When Fe₈Hf₂MoW [P3m1, #156] is calculated with DFT (r2SCAN), the density of states within about 0.4 eV of the Fermi level is 0.922 states/eV per atom, the spin polarisation near the Fermi level is 25.50 % and the largest spin moment on one atom is 2.466 μB. We ran DFT (r2SCAN) on Hf5ZrN6 [C2/m] and found that its density of states within about 0.4 eV of the Fermi level is 0.281 states/eV per atom. We ran DFT (PBEsol) on neutral V_Ni in CuNi₂Zn [Fm3̄m, #225] (32-atom cell) and found that its density of states within about 0.4 eV of the Fermi level is 0.517 states/eV per atom. We ran DFT (r2SCAN) on C₃Sn₅ [P4̄3m, #215] and found that its density of states within about 0.4 eV of the Fermi level is 0.226 states/eV per atom. We ran DFT (PBE) on ordered Ba₀.₅Sr₀.₅ [Pm3̄m, #221] and found that its density of states within about 0.4 eV of the Fermi level is 1.515 states/eV per atom, its shear modulus (Hill average) is 5.42 GPa, its Young's modulus (Hill average) is 13.80 GPa, its energy of mixing from Ba and Sr in the Im-3m structure is 1.705 meV/atom and its Poisson's ratio (Hill average) is 0.273. When P_C in vanadium aluminium carbide MAX phase (1 in 8) is calculated with DFT (r2SCAN), the density of states within about 0.4 eV of the Fermi level is 0.589 states/eV per atom. When ordered Si₀.₅Sn₀.₅ [R3̄m, #166] is calculated with DFT (PBE) (remark: doubtful), the density of states within about 0.4 eV of the Fermi level is 0.208 states/eV per atom. We ran DFT (PBE) on Si3GeSn2 [P3m1] and found that its density of states within about 0.4 eV of the Fermi level is 0.093 states/eV per atom. We ran DFT (PBEsol) on Al₈Co₃ [C2/m, #12] and found that its density of states within about 0.4 eV of the Fermi level is 0.412 states/eV per atom. When C₃Si₁₂Sn [P3m1, #156] is calculated with DFT (PBEsol), the density of states within about 0.4 eV of the Fermi level is 0.141 states/eV per atom and the energy of mixing from SnSi3 and CSi3 in the P3m1 structure is 40.94 meV/atom. When neutral V_C (next to 1 Mo, 3 Ta and 2 W) in C₄MoTa₂W [Amm2, #38] (24-atom cell) is calculated with DFT (PBE), the density of states within about 0.4 eV of the Fermi level is 0.481 states/eV per atom. We ran DFT (PBE) on neutral V_Li (next to 12 Li) in Li₄Sr [P6₃/mmc, #194] (30-atom cell) and found that its density of states within about 0.4 eV of the Fermi level is 0.641 states/eV per atom. When Cl substituting for Te (site 1 of 6) in W3MoS2Te6 [Pm] (8.33% Cl) is calculated with DFT (LDA), the density of states within about 0.4 eV of the Fermi level is 0.279 states/eV per atom. When neutral V_Al (site 2 of 6) in Al₁₂NbTa₂W [Pmmm, #47] (32-atom cell) is calculated with DFT (PBEsol), the density of states within about 0.4 eV of the Fermi level is 0.251 states/eV per atom. We ran DFT (PBEsol) on neutral V_Al (site 1 of 2) in dhcp aluminium (48-atom cell) (remark: doubtful) and found that its density of states within about 0.4 eV of the Fermi level is 0.427 states/eV per atom. We ran DFT (PBEsol) on Ga_Si (next to 4 Ge) in ordered Sn₀.₁Ge₀.₇Si₀.₂ [R3m, #160] (25% Ga) and found that its density of states within about 0.4 eV of the Fermi level is 0.122 states/eV per atom. We ran DFT (r2SCAN) on C₂Hf₅N₃ [C2/m, #12] and found that its density of states within about 0.4 eV of the Fermi level is 0.227 states/eV per atom. We ran DFT (PBE) on A15 V3Ga [Pm-3n] (remark: doubtful) and found that its density of states within about 0.4 eV of the Fermi level is 1.467 states/eV per atom and its spin polarisation near the Fermi level is -5.66 %. We ran DFT (PBEsol) on Sb_Sn in a sheet of stannous oxide (SnO) (25% Sb) and found that its density of states within about 0.4 eV of the Fermi level is 0.509 states/eV per atom. We ran DFT (LDA) on ordered Sn₀.₂₅Si₀.₂₅Ge₀.₅ [P3m1, #156] (under +2% of biaxial strain in the (0001) plane) and found that its density of states within about 0.4 eV of the Fermi level is 0.120 states/eV per atom. We ran DFT (r2SCAN) on Al substituting for Si in Pd2GeSi [Pmc21] (1 in 8) and found that its density of states within about 0.4 eV of the Fermi level is 0.262 states/eV per atom. We ran DFT (PBEsol) on Ge₅SiTa₃ [C2, #5] and found that its density of states within about 0.4 eV of the Fermi level is 0.328 states/eV per atom. We ran vdW-DF2 on O substituting for N (next to 6 Ti) in Zr2Ti3N5 [R-3m] (20% O) and found that its density of states within about 0.4 eV of the Fermi level is 0.462 states/eV per atom. When HfZr3CN3 [Pmmm] is calculated with DFT (PBE), the density of states within about 0.4 eV of the Fermi level is 0.294 states/eV per atom. We ran DFT (PBE) on TiTa2Al9 [Fmmm] and found that its density of states within about 0.4 eV of the Fermi level is 0.271 states/eV per atom. We ran DFT (PBEsol) on W_V (5-fold site) in AlC₂V [P3m1, #156] (under +2% of biaxial strain in the (0001) plane (on the ordered crystal's own axes), 1 in 8) and found that its density of states within about 0.4 eV of the Fermi level is 0.356 states/eV per atom. We ran DFT (r2SCAN) on Ga substituting for Cr in rutile CrO2 [P42/mnm] (1 in 8) and found that its density of states within about 0.4 eV of the Fermi level is 0.285 states/eV per atom, its spin polarisation near the Fermi level is 99.92 %, its net spin moment of the cell is 13 μB and its largest spin moment on one atom is 2.242 μB. When Al₆NbW [P4/mmm, #123] is calculated with DFT (PBEsol), the density of states within about 0.4 eV of the Fermi level is 0.436 states/eV per atom, the shear modulus (Hill average) is 90.74 GPa, the Young's modulus (Hill average) is 224.7 GPa, the elastic constant C11 is 216.5 GPa, the elastic constant C12 is 142.0 GPa and the elastic constant C13 is 70.72 GPa. When Ga_Si (site 3 of 4) in ordered Hf₀.₅Ti₀.₅Si₂ [Amm2, #38] (25% Ga) is calculated with DFT (PBE), the density of states within about 0.4 eV of the Fermi level is 0.303 states/eV per atom. When ordered Hf₀.₅Zr₀.₅N [P4/nmm, #129] is calculated with DFT (PBEsol), the density of states within about 0.4 eV of the Fermi level is 0.303 states/eV per atom. When ordered Zr₀.₂₅Ti₀.₇₅Si₂ [Amm2, #38] is calculated with DFT (r2SCAN), the density of states within about 0.4 eV of the Fermi level is 0.260 states/eV per atom. We ran DFT (PBE) on Si4GeC3 [P-43m] (remark: doubtful) and found that its density of states within about 0.4 eV of the Fermi level is 0.093 states/eV per atom.